Q: What does r²SCAN give for a perfect crystal of bcc Mo (pulled normal to (110) at 0 K with the lateral lattice held and no shear, in its smallest cell, which allows no slip) (remark: not checked against measurements)?
A: The maximum normal stress in a first-principles tensile test is 46.2 GPa.

Task: estimate the HSE06 on r²SCAN geometries result for cubic ZnTe (zinc telluride) [F-43m, no. 216] (under [111] uniaxial tensile stress) (remark: the same calculation in r2SCAN missed its lab check).
Answer: theoretical tensile strength (estimated at the strain of the r2SCAN stress peak) 7.29 GPa

Task: estimate the RPBE result for cubic Ru (ruthenium) [Fm-3m, no. 225] (stretched along [111] with all other stress components relaxed to a constant 2 GPa hydrostatic tension, stress and strain in excess of their hydrostatic values) (remark: not checked against measurements; in r2SCAN an instability sets in before the peak).
Answer: ideal tensile strength (first maximum of the true stress) 44.3 GPa and nominal tensile strain at the stress maximum 17.5 %

Task: estimate the r²SCAN result for ordered Li-for-Cu substitution (1 per 16 Cu sites) in Cu (copper) [Fm-3m, no. 225] (charge-neutral Cu15Li supercell (Im-3m) under uniaxial tensile stress along [110]) (remark: not checked against measurements; earlier instabilities weren't tested).
Answer: ideal tensile strength (first maximum of the true stress) 5.05 GPa, nominal tensile strain at the stress maximum 7.5 % and Δσ_ideal/σ_ideal(pure host) -7.1 %